First-principles data

Within r2SCAN-D4/SMD//B3LYP-D4, Ti–O bond cleavage in Ti(OH)3-OTi(OH)3 (a cluster model of TiO2) by HCl in aqueous solution (reactants plus 3 explicit H2O, preformed etchant complex conc. 1 M, incoming group attaches to the metal first) (remark: this method missed its lab check; the metal has fewer neighbors than in many solids, so may react far more easily than its film; the metal may hold too few waters; ωB97M-V's barriers on metals are below measured ones; forms with a further bridge, which can be much lower, were left out) is found to have a log10 of the Eyring rate per bond in s⁻¹ (25 °C, 1 mol/L of preassociated etchant) of 3.1.